| formula | system | functional | remark | result |
|---|---|---|---|---|
| N_O defect in a-In-Ga-O (In/Ga = 1/2) | host O site with Ga/In/In/Ga neighbours originally at 1.85/2.12/2.19/2.21 Å | HSE06 hybrid DFT | a learned potential made the glass; not checked against measurements, and a related check on crystals missed; one site in one model | ΔE for filling V_O with ½N2 (q = 0 → -1, E_F = E_CBM, negative if favorable) -0.92 eV; ΔE for filling V_O with ½N2 (q = +2 → -1, E_F = E_CBM, negative if favorable) -1.77 eV |
| In_S in free-standing monolayer 2H-WS2 | - | dielectric-dependent range-separated hybrid r²SCAN | - | thermodynamically stable charge state with the Fermi level at mid-gap 0.00 e; most positive stable charge state 1 e; most negative stable charge state -1 e |
| hexagonal lanthanum(III) oxide | As at the La position (As_La) | r²SCAN with HSE06 band edges | a further charge may be stable | highest stable charge state 2 e; lowest stable charge state 0.00 e |
| amorphous HfO2 surface with an OH density of 6.7 nm⁻² | pentanenitrile adsorbed, supercell area of 1.19 nm² | transition-state theory on ωB97M-V//r²SCAN+rVV10 | not checked against measurements; one patch of a glass that a learned potential made | Arrhenius E_des for intact molecular desorption at 250 °C 1.12 eV; log10(k_des/s⁻¹) for molecular desorption at 150 °C 4.4; log10(k_des/s⁻¹) for molecular desorption at 250 °C 7.0; log10(k_des/s⁻¹) for molecular desorption at 350 °C 8.7; log10(k_des/s⁻¹) for molecular desorption at 450 °C 9.9 |
| Si-terminated bare CoSi2(111) surface (outermost trilayer Si-Co-Si) | C atom (bonded to 3 H and C; C-C 1.54 Å) of intact adsorbed AlEt3, areal coverage of 0.91 per square nanometer | RPBE ΔSCF on r²SCAN+rVV10 geometries | its lab check passed, but had no case like this; at best metastable, as a reacted form is lower | binding energy of the C 1s photoemission line (zero at the Fermi level, calibrated using one measured line) 284.22 eV |
| reaction Ni(iPr-dad)2(g) + 2 SiH4(g) → NiSi2(s) + iPr-dad(g) + CH3CHCH2(g) + CH2CCH2(g) + 2 HCN(g) + 6 H2(g) | iPr-dad: 1,4-diisopropyl-1,4-diazabutadiene | ωB97M-V with measured sublimation enthalpies and rev-vdW-DF2's formation energy of the solid | this method missed its lab check | heat of reaction at 298 K (ΔH) 3.61 eV |
| Sr-doped monoclinic HfO2 (P21/c) with Sr on 3.12% of cation sites and charge-compensating vacancies on 1.56% of O sites | ε_xx = ε_yy = 0% referred to the polar phase's (111) plane, this phase's own lowest-energy orientation, one SQS realization, Hf31SrO63 | r²SCAN+rVV10 | the monoclinic phase is strongly distorted | volume per cation site 35.10 Å^3; σ_∥ (mean in-plane stress, tensile positive) 2.1 GPa |
| a-Ga2O3 | one H2 molecule, most favorable site in one cell, center to nearest glass atom 2.41 Å before insertion, shortest contact after insertion 2.16 Å for H–O, no thermal motion | r²SCAN+rVV10 | a learned potential made the glass; for the intact gas, which may also react with the glass | highest harmonic vibrational wavenumber of the guest in the rigid glass 4300 1/cm; 2nd highest harmonic normal-mode frequency of the gas species with the glass network fixed 570 1/cm; 3rd highest harmonic frequency of the guest (host atoms fixed) 470 1/cm; 4th highest harmonic eigenfrequency of the guest with the glass immobilised 450 1/cm; 5th highest harmonic eigenfrequency of the guest with the glass immobilised 410 1/cm; 6th highest harmonic eigenfrequency of the guest with the glass immobilised 340 1/cm |